Simulation summary

Y₅RuAu₂ (space group Pbam, orthorhombic) / r2SCAN / bulk modulus K 72 GPa
Pd₆Cu₅Ga (space group Cmmm, orthorhombic) / r2SCAN / bulk modulus K 174 GPa
VFeCoIr (space group Pmmm, orthorhombic) / r2SCAN / bulk modulus K 207 GPa
Nd₂Zn₅Pb (space group Cmcm, orthorhombic) / r2SCAN / bulk modulus K 74 GPa
SrCd₂ (space group Imma, orthorhombic) / r2SCAN / bulk modulus K 36 GPa
La₅AsS₅ (space group C2/m, monoclinic) / r2SCAN+rVV10 / bulk modulus K 67 GPa
FeRh₃ (space group P6₃/mmc, hexagonal) / r2SCAN / bulk modulus K 243 GPa
Ca₅Pd₆Si₆ (space group Im3̄m, cubic) / r2SCAN / bulk modulus K 86 GPa
thorite (thorium silicate) / r2SCAN / bulk modulus K 177 GPa
SrCuZn (space group C2/m) / r2SCAN / bulk modulus K 42 GPa
LaPtZnAl₂ (space group P4/nmm, tetragonal) / r2SCAN / bulk modulus K 97 GPa
La3As2P (space group Immm) / r2SCAN+rVV10 / bulk modulus K 74 GPa
CrRh₃ (space group Pm3̄m, cubic) / r2SCAN / bulk modulus K 241 GPa
La₆NiSn₂ (space group P6̄2m, hexagonal) / r2SCAN / bulk modulus K 44 GPa
SrPd₅ (space group P6/mmm, hexagonal) / r2SCAN / bulk modulus K 121 GPa
Sc₂Mg₃Ag₄ (space group P3̄m1, trigonal) / r2SCAN / bulk modulus K 72 GPa
BaAgTeCl (space group P4/nmm) / r2SCAN+rVV10 / bulk modulus K 39 GPa
Y₄Mg₃Ga (space group P4/mmm, tetragonal) / r2SCAN / bulk modulus K 49 GPa
Ca3NiPd (space group P21/m) / r2SCAN / bulk modulus K 42 GPa
La₂NTe (space group P4/nmm, tetragonal) / r2SCAN+rVV10 / bulk modulus K 64 GPa
YScO₂S (space group P4mm, tetragonal) / r2SCAN / bulk modulus K 107 GPa
Sr2Cu3O4Cl2 (space group I4/mmm) / r2SCAN / bulk modulus K 64 GPa
Ca₂Sc₂CBi₂ (space group I4/mmm, tetragonal) / r2SCAN / bulk modulus K 60 GPa
BaFe₄InO₇ (space group P2₁, monoclinic) / r2SCAN+U / bulk modulus K 122 GPa
SrCu2Ga2 (space group P4/nmm) / r2SCAN / bulk modulus K 70 GPa
Ti₂TaBi (space group P4/mmm, tetragonal) / r2SCAN / bulk modulus K 131 GPa
TaRu₇ (space group P6̄m2, hexagonal) / r2SCAN / bulk modulus K 313 GPa
Ca₂Ir₂ZnIn₃ (space group Cm, monoclinic) / r2SCAN / bulk modulus K 69 GPa
Ag₇Al (space group Fm3̄m, cubic) / r2SCAN / bulk modulus K 108 GPa
Y₂Co₂In (space group Cmmm, orthorhombic) / r2SCAN / bulk modulus K 76 GPa
La₂NiRhSn₄ (space group Amm2, orthorhombic) / r2SCAN / bulk modulus K 85 GPa
Sr₃Cu₂FeO₉ (space group P3̄m1, trigonal) / r2SCAN / bulk modulus K 148 GPa